{"formula": "Pt-Ni-In compound Pt2NiIn", "sg": "P4/mmm", "xc": "r2SCAN meta-GGA", "mean atoms-in-molecules (AIM) charge on Pt [e]": -0.63, "mean atoms-in-molecules (AIM) charge on Ni [e]": 0.26, "mean atoms-in-molecules (AIM) charge on In [e]": 1.01}
{"formula": "Rh-Ag-Sn compound Rh2AgSn", "sg": "Fm-3m", "xc": "r2SCAN meta-GGA", "distance between the nearest rhodium and silver atoms [angstrom]": 2.74, "distance between the nearest rhodium and tin atoms [angstrom]": 2.74}
{"formula": "Y5Te6 (yttrium telluride)", "sg": "C2/m", "xc": "r2SCAN+rVV10", "compression modulus [GPa]": 52}
{"formula": "C18H16FNO", "sg": "P21", "xc": "r2SCAN+rVV10", "C 2p orbital occupancy per atom": 2.8, "occupied C 2p band center relative to the valence band maximum [eV]": -4.69, "H 1s orbital occupancy per atom": 0.7, "occupied H 1s band center relative to the valence band maximum [eV]": -5.50, "O 2p orbital occupancy per atom": 4.3, "occupied O 2p band center relative to the valence band maximum [eV]": -3.78}
{"formula": "TbB3O6", "sg": "Pbcn", "xc": "r2SCAN meta-GGA", "Tb 5d orbital occupancy per atom": 1.1, "occupied Tb 5d band center relative to the valence band maximum [eV]": -3.14, "B 2p orbital occupancy per atom": 1.1, "occupied B 2p band center relative to the valence band maximum [eV]": -5.34, "O 2p orbital occupancy per atom": 4.9, "occupied O 2p band center relative to the valence band maximum [eV]": -3.09}
{"formula": "La-Rh-Al compound LaRh2Al2", "sg": "P4/nmm", "xc": "r2SCAN meta-GGA", "compression modulus [GPa]": 119}
{"formula": "Pd-Pt-Ag-Sn compound PdPtAgSn", "sg": "F-43m", "xc": "r2SCAN meta-GGA", "compression modulus [GPa]": 159}
{"formula": "MgSe2O7", "sg": "P-1", "xc": "r2SCAN meta-GGA", "bandgap pressure coefficient αP [meV/GPa]": 91.4, "theoretical derivative of the band gap with respect to ln V [eV]": -2.17, "theoretical dE_g^dir/d ln V [eV]": -2.17, "K [GPa]": 23.8}
{"formula": "Ag5MgS4 (silver magnesium sulfide)", "sg": "Immm", "xc": "r2SCAN meta-GGA", "plasma frequency ωp [eV]": 2.66, "rms band velocity at the Fermi level [×10⁵ m/s]": 3.71, "resistivity–mean free path product (ρλ) [×10⁻¹⁶ Ω m²]": 28.0, "lowest plasma frequency ωp [eV]": 2.08, "highest plasma frequency ωp in any direction [eV]": 3.33, "product of resistivity and electron mean free path along the most favourable axis [×10⁻¹⁶ Ω m²]": 19.3}
{"formula": "Sc2HfS4 (scandium hafnium sulfide)", "sg": "Cmmm", "xc": "r2SCAN meta-GGA", "mean atoms-in-molecules (AIM) basin volume for Sc [Å³]": 10.4, "mean atoms-in-molecules (AIM) basin volume for Hf [Å³]": 12.7, "mean atoms-in-molecules (AIM) basin volume for S [Å³]": 26.1}
{"formula": "Y5Sn3P (yttrium tin phosphide)", "sg": "P63/mcm", "case": "119Sn Mössbauer parameters", "xc": "r2SCAN meta-GGA", "isomeric shift of Sn referred to CaSnO3 or SnO2 [mm/s]": 1.83, "quadrupole splitting ΔEQ of Sn [mm/s]": -0.94, "zz component of the Sn electric-field-gradient tensor in its principal axis system [×10²¹ V/m²]": 11.3, "ηQ(Sn)": 0.04}
{"formula": "Ca-Ag-Ga compound CaAgGa2", "sg": "Pnma", "xc": "r2SCAN meta-GGA", "DOS(EF) [per eV per atom]": 0.34}
{"formula": "MgInGaO4", "sg": "R3m", "xc": "r2SCAN meta-GGA", "electron eff. mass (ab plane) [m_0]": 0.28, "me*[001] [m_0]": 0.29}
{"formula": "Sr7Ge3N2", "sg": "Cmmm", "xc": "r2SCAN meta-GGA", "absorptive part of the interband relative permittivity at 0.5 eV": 7.8, "absorptive part of the interband relative permittivity at 0.75 eV": 4.9, "absorptive part of the interband relative permittivity at 1 eV": 5.4, "absorptive part of the interband relative permittivity at 1.25 eV": 5.6, "absorptive part of the interband relative permittivity at 1.5 eV": 7.8, "absorptive part of the interband relative permittivity at 2 eV": 10}
{"formula": "Sr3Ga2SnSi (strontium gallium tin silicide)", "sg": "Imm2", "xc": "r2SCAN meta-GGA", "zz component of the Sn electric-field-gradient tensor in its principal axis system [×10²¹ V/m²]": -7.90, "ηQ(Sn)": 0.43, "zz component of the Si electric-field-gradient tensor in its principal axis system [×10²¹ V/m²]": 2.20, "ηQ(Si)": 0.83}
{"formula": "9R-BaRuO3", "sg": "R-3m", "xc": "r2SCAN with spin–orbit coupling", "magnetocrystalline anisotropy coefficient [MJ/m³]": -7.23, "magneto-crystalline anisotropy energy E_MCA [meV per magnetic atom]": -4.7}
{"formula": "InCrSe2 (indium chromium selenide)", "sg": "R3m", "xc": "r2SCAN with spin–orbit coupling", "magnetocrystalline anisotropy coefficient [MJ/m³]": 0.17, "magneto-crystalline anisotropy energy E_MCA [meV per magnetic atom]": 0.097, "anisotropy field Ba [T]": 1.1, "hardness parameter κ": 1.19, "theoretical maximum energy product [kJ/m³]": 30, "spin magnetisation [T]": 0.39}
{"formula": "Hf-Ni-Rh compound Hf4NiRh", "sg": "I422", "xc": "r2SCAN meta-GGA", "free-carrier plasma energy without interband screening [eV]": 2.67, "minimum unscreened plasma energy over polarizations [eV]": 2.58, "lowest bulk plasmon energy [eV]": 16.13, "plasmonic quality factor −ε1/ε2 at 633 nm": 0.23, "solar-weighted absorptance of an optically thick sample [%]": 37, "visible light transmittance of a 10 nm film [%]": 23}
{"formula": "C26H28CdN4O8", "sg": "P-1", "xc": "r2SCAN+rVV10", "C 2p orbital occupancy per atom": 2.7, "occupied C 2p band center relative to the valence band maximum [eV]": -5.02, "O 2p orbital occupancy per atom": 4.7, "occupied O 2p band center relative to the valence band maximum [eV]": -3.74}
{"formula": "CsRe(H3PO4)(HPO4)2", "sg": "P-1", "xc": "r2SCAN meta-GGA", "atomic volume [Å³ per atom]": 12.7}
{"formula": "RbLiUSe3 (rubidium lithium uranium selenide)", "sg": "P21/m", "xc": "r2SCAN+rVV10", "D(EF) with spin-orbit interaction [per eV per atom]": 0.45}
{"formula": "RbCrReO6 (rubidium chromium rhenium oxide)", "sg": "C2", "xc": "r2SCAN+U", "Nv at 300 K [per cm³]": 8.1e+20, "E(VB) − E(VB−1) in the spin channel of the valence-band maximum [eV]": 0.28, "energy separation between the spin-up and spin-down valence-band maxima [eV]": 0.99}
{"formula": "Ti4Ir5In", "sg": "P4/mmm", "xc": "r2SCAN meta-GGA", "remark": "elastically unstable", "elastic modulus c11 [GPa]": 149, "elastic modulus c12 [GPa]": 364, "elastic modulus c13 [GPa]": 159, "elastic modulus c33 [GPa]": 301, "elastic modulus c44 [GPa]": 82.9, "elastic modulus c66 [GPa]": 86.2}
{"formula": "Ca-Pd-Au compound CaPdAu6", "sg": "P4/mmm", "xc": "r2SCAN meta-GGA", "absorptive part of the interband relative permittivity at 3 eV": 8.0, "absorptive part of the interband relative permittivity at 5 eV": 5.4}
{"formula": "Ti6FeAs2 (titanium iron arsenide)", "sg": "P-62m", "xc": "r2SCAN meta-GGA", "ΔHf [eV/atom]": -0.65}
{"formula": "Mg5ZnGa", "sg": "P4/mmm", "xc": "r2SCAN meta-GGA", "free-carrier plasma energy without interband screening [eV]": 7.28, "minimum unscreened plasma energy over polarizations [eV]": 7.11, "lowest bulk plasmon energy [eV]": 11.69, "plasmonic quality factor −ε1/ε2 at 633 nm": 1.4, "solar-weighted absorptance of an optically thick sample [%]": 19, "visible light transmittance of a 10 nm film [%]": 20}
{"formula": "Mn2Pd8S", "sg": "P4/mmm", "xc": "r2SCAN meta-GGA", "distance between the nearest palladium and sulfur atoms [angstrom]": 2.45, "distance between the nearest manganese and palladium atoms [angstrom]": 2.73, "closest Pd–Pd contact distance [angstrom]": 2.77}
{"formula": "BiP2O7", "sg": "P21", "xc": "r2SCAN meta-GGA", "mean atoms-in-molecules (AIM) charge on Bi [e]": 2.40, "mean atoms-in-molecules (AIM) charge on P [e]": 3.87, "mean atoms-in-molecules (AIM) charge on O [e]": -1.45}
{"formula": "LaYSb (lanthanum yttrium antimonide)", "sg": "I4/mmm", "xc": "r2SCAN+rVV10", "magnetic moment per atom [Bohr magnetons per atom]": 0.16}
{"formula": "Rb3Sb2Br9", "sg": "P21/c", "xc": "r2SCAN+rVV10", "E_above_hull [meV/atom]": 0.0, "energy of cohesion [eV/atom]": 2.82, "ρ [g cm⁻³]": 4.08, "ΔHf (incl. SOC) [eV/atom]": -1.282}
{"formula": "CaZr2IrO8 (calcium zirconium iridium oxide)", "sg": "Cmmm", "xc": "r2SCAN meta-GGA", "mh* (∥ a) [m_0]": 0.91, "hole mass along the b-axis [m_0]": 1.0, "c-axis hole effective mass [m_0]": 27}
{"formula": "Ca2MgCu4Si3 (calcium magnesium copper silicide)", "sg": "P-4m2", "xc": "r2SCAN meta-GGA", "magnitude of CQ(Mg) [MHz]": 4.51, "Mg NQR frequency ν_NQR (highest line) [MHz]": 1.35}